First-principles data

YHBr2 (space group P63/mmc), -1.2% biaxial strain in the (0001) plane | LDA | theoretical direct band gap 3.432 eV
Zn2AlBiO6 (space group R3), -3% biaxial strain in the (11-20) plane, other dimensions held | PBE0 | theoretical direct band gap 3.480 eV